DFT results

## Ba₂Ca₄Sr₃(100) surface (C2/m, #12), 8.3 Å film
vdW-DF3-opt1 results
computed energy band gap: 0.00 eV

## MgRhRuZr(110) surface (F4̄3m, #216), 8.9 Å film
r2SCAN+D3(BJ)-ATM results
average DOS within approximately ±0.2 eV of the Fermi level: 0.690 states/eV per atom

## ordered In₀.₈Al₀.₂P₀.₆Sb₀.₄(100) surface (I4̄m2, #119), 4.3 Å film
AM05 results
EA: 3.55 eV

## PbSSn₄Te₄ (I4/mmm, #139)
rev-vdW-DF2 results
atomic volume: 32.6 Å^3/atom

## O₇Sc₃V (C222₁, #20), Sn_V, 1 in 4
LDA results
remark: doubtful: it includes the strain energy of another functional's geometry
ΔE_sub: 4.99 eV

## Ti₂W (I4/mmm, #139), neutral Ti_W, 27-atom cell
PBEsol results
average DOS within approximately ±0.4 eV of the Fermi level: 1.526 states/eV per atom

## Ni₂SnTi₂ (P4₂/mnm, #136), neutral V_Sn, 40-atom cell
r2SCAN results
average nearest-neighbor outward relaxation at the defect site: -0.028 Å
maximum host-atom displacement Δr_max: 0.066 Å

## InRh₃(100) surface (I4/mmm, #139), 5.9 Å film
HSE06 results
computed energy band gap: 0.00 eV

## AsI₆MnTl (P312, #149), neutral V_I, 27-atom cell
PBEsol+DMFT results
largest local d moment surviving at long times in the paramagnet: 4.862 μ_B
maximum instantaneous local moment of a d shell: 4.876 μ_B

## LiSr2Fe2N3 (C2/c), Co substituting for Fe, 1 in 8
PBEsol results
ΔE_sub: 0.27 eV

## Co8Al7W (I4/mmm), close pair
r2SCAN results
minimum distance between the two tungsten atoms: 2.983 Å

## Ac₂H₄S (R3̄m, #166), neutral V_S, 49-atom cell, from the pure elements
r2SCAN results
formation energy E_f: 5.11 eV